Computed values

Calculations on HfZrAuZn (space group P4mm) with r2SCAN meta-GGA yield an atomic volume of 18.9 A^3/atom.
With vdW-DF3-opt1, we obtain for Pd7Te (space group Fm-3m) an atomic volume of 15.6 A^3/atom.
Calculations on YOI (space group R-3m) with MACE-MPA-0+D3(BJ) (machine-learned potential) yield an atomic volume of 23.7 A^3/atom.
With r2SCAN meta-GGA, we obtain for ordered Ga0.5Al0.5N (space group P4/nmm, tetragonal) (under 4 GPa pressure) an atomic volume of 8.7 A^3/atom.